NaBiTi2O6 (P4mm) by MACE-MPA-0+D3(BJ) (machine-learned potential) → volume 12 Å³ per atom